Calculated properties

[r²SCAN with HSE06 band edges] Nb2NiRuSn2 (space group I-42d), In-for-Sn substitution: charge-state transition level (0/-) referenced to the VBM = 0.01 eV, charge-state transition level (0/-) under the CBM = 0.56 eV
[HSE06] CaGaO(BO3) (space group Ccc2), Li-for-Ca substitution (remark: further charges may be stable): charge-state transition level (+/-) referenced to the VBM = 1.17 eV, charge-state transition level (+/-) under the CBM = 4.69 eV